Sr₂SiS₄ (#40) by DFT (r2SCAN) → lowest optical phonon at the zone centre (negative if imaginary) 41.57 cm⁻¹
AuNiO2 (R-3m) by PBEsol+DMFT → largest lasting moment of a d shell in the paramagnet 1.609 μB, largest instantaneous moment of a d shell 1.755 μB, mass enhancement of the quasiparticles 3.624
RbGaGeBr₂Cl₄ (#5) by DFT (r2SCAN) (remark: doubtful: the cell and its end members may not have kept one structure) → energy of mixing from RbGaGeBr6 and RbGaGeCl6 in the P312 structure -2.045 meV/atom
Fr₂TlGaCl₆ (#225) by DFT (PBEsol) → static dielectric constant 13.4
Ti₂AlAg (#123) by hybrid DFT (HSE06) (remark: doubtful: a missing or small moment may come from starting with too little spin, or none; without LO-TO splitting) → highest zone-center phonon frequency 307 cm⁻¹
ordered Mg₀.₁₂₅Cd₀.₂₅Zn₀.₆₂₅S (#156) by DFT (PBEsol) → lowest optical phonon at the zone centre (negative if imaginary) 24.20 cm⁻¹, mean electronic relative permittivity 5.848, mean lattice thermal conductivity at 300 K 8.727 W/(m K), lattice thermal conductivity across the c axis at 300 K 10.19 W/(m K), lattice thermal conductivity along the c axis at 300 K 5.794 W/(m K), mean lattice thermal conductivity at 300 K with a single isotope of each element 9.152 W/(m K)
ordered TiS₁.₇₅Te₀.₂₅ (#160) by hybrid DFT (HSE06) → volume 20.6 Å³ per atom
GdSc₄ (#139) by LDA (VWN) → net magnetic moment 0.00 μB per atom
Ir3Si (I4/mcm) by DFT (LDA) → calculated band gap 0.00 eV
Mg₂PbS₃ (#164), (0001) biaxial strain, ε = +1% by DFT (PBEsol) → energy relative to the unstrained cell 1.438 meV/atom, mean in-plane stress, positive in tension 1.188 GPa
ZrMo₂N₃ (#187), using the ZrNb₂N₃ cell parameters by hybrid DFT (HSE06) → density of states within about 0.4 eV of the Fermi level 0.382 states/eV per atom
AgPdO₂ (#47) by PBEsol+DMFT → calculated band gap 0.00 eV